Calculations on the (010) surface of Ti2WCu4Al (space group P21/m) (5.0 Å film) with HSE06 (remark: doubtful: the average over energy may be far from the value at the Fermi level itself, and can even change the other way) yield an electronic density of states near the Fermi level (within about 0.2 eV) of 0.415 states/eV per atom.
With LDA, we obtain for LaSrSi₄ (space group I4̄m2, no. 119) an electronic density of states near the Fermi level (within about 0.2 eV) of 0.352 states/eV per atom.
With PBEsol, we obtain for the (110) facet of IrMoZrHf (space group F4̄3m, no. 216) (thickness t = 4.6 Å) an electronic density of states near the Fermi level (within about 0.2 eV) of 1.013 states/eV per atom.
Calculations on the (112̄0) facet of W₂C (tungsten semicarbide) (space group P3̄1m, no. 162) (thickness t = 10.4 Å) with r2SCAN yield an electronic density of states near the Fermi level (within about 0.2 eV) of 0.568 states/eV per atom.
With r²SCAN+rVV10, we obtain for the (010) facet of Ni₂CoTe₂ (space group Ibam, no. 72) (thickness t = 20.7 Å) an electronic density of states near the Fermi level (within about 0.2 eV) of 0.630 states/eV per atom.
Calculations on the (100) facet of CuAuPtTi (space group I4̄m2, no. 119) (thickness t = 5.8 Å) with HSE06 yield an electronic density of states near the Fermi level (within about 0.2 eV) of 0.608 states/eV per atom.
Calculations on the (101̄0) facet of Ga₃MnY₂ (space group P6₃/mmc, no. 194) (thickness t = 9.5 Å) with r2SCAN yield an electronic density of states near the Fermi level (within about 0.2 eV) of 0.410 states/eV per atom, a spin polarisation in the vicinity of the Fermi level of 4.74 % and a largest local spin magnetic moment μ_spin of 3.891 μ_B.
Calculations on HfTaSi (space group I4/mmm) with r²SCAN+rVV10 yield an electronic density of states near the Fermi level (within about 0.2 eV) of 0.390 states/eV per atom.
Calculations on the (001) facet of Cu₆Au₅Pt (space group Immm, no. 71) (thickness t = 5.9 Å) with HSE06 yield an electronic density of states near the Fermi level (within about 0.2 eV) of 0.217 states/eV per atom.
With EV93, we obtain for the (101̄0) facet of AuZr₃Hf₃Sb₂ (space group P6̄2m, no. 189) (thickness t = 20.0 Å) an electronic density of states near the Fermi level (within about 0.2 eV) of 0.878 states/eV per atom.
Calculations on the (11-20) surface of CaLaPt4In2 (space group P-6m2) (11.5 Å film) with r²SCAN+SOC yield an electronic density of states near the Fermi level (within about 0.2 eV) of 0.406 states/eV per atom.
Calculations on the (110) facet of MoGeSi (space group P4/mmm, no. 123) (thickness t = 4.6 Å) with HSE06 yield an electronic density of states near the Fermi level (within about 0.2 eV) of 0.403 states/eV per atom.